DFT results

| compound | symmetry | theory | result |
|---|---|---|---|
| CrAl₂InSe₆ | No. 15 | r²SCAN | average net Bader charge per In atom 1.29 e; average net Bader charge per Al atom 2.23 e; average net Bader charge per Cr atom 1.30 e; average net Bader charge per Se atom -1.18 e |
| Mn₇Sr₇O₂₀ | No. 10 | r2SCAN+U | average net Bader charge per Sr atom 1.62 e; average net Bader charge per Mn atom 1.94 e; average net Bader charge per O atom -1.24 e |